tetragonal CoNi4 intermetallic (I4/m, no. 87), (110) surface, film thickness 11.6 Å | TM | DOS near EF (about ±0.2 eV) 1.233 states/eV per atom | near-EF spin polarization -75.49 % | highest spin magnetic moment among all atomic sites 1.826 μ_B
CoB (I41/amd) | PBEsol+DMFT | max. long-lived d moment (PM state) 0.173 μ_B | maximum short-time (τ = 0) d-shell moment 1.413 μ_B
AlPSZn, (11-20)-cut slab, about 13 Å thick, orientation given in the ordered crystal's axes, with antimony in place of the outermost phosphorus | hybrid DFT (HSE06) | electron affinity (EA) 3.74 eV
monoclinic Sc3Zn4Al2 intermetallic (C2/m, no. 12), (001) surface, film thickness 14.5 Å | DFT (LDA) | DOS near EF (about ±0.2 eV) 0.583 states/eV per atom
tetragonal yttrium iridium nickel arsenide (Y2IrNi3As4) (P-4m2, no. 115), Si_As defect (site 1 of 3), 1/16 substitution | DFT (r2SCAN) | unit cell dimension a 4.134 Å | c-axis length 9.509 Å | average nearest-neighbor distance at the 4-coordinate dopant site 2.315 Å | relative change in mean atomic volume -0.699 %
rhombohedral AgSnBi intermetallic (R-3m, no. 166) | r2SCAN+SOC (remark: doubtful: it includes the strain energy of another functional's geometry) | formation energy from the elements 0.10 eV per atom
rhombohedral cadmium mercury selenide (Cd3Hg2Se5) (R3m, no. 160), (11-20) surface, film thickness 8.6 Å | AM05 | electron affinity (EA) 4.17 eV
3R-CuGaO2, Cr_Cu defect, 25% Cr substitution | mBJ | total spin magnetic moment of the cell 5 μ_B | highest spin magnetic moment among all atomic sites 4.132 μ_B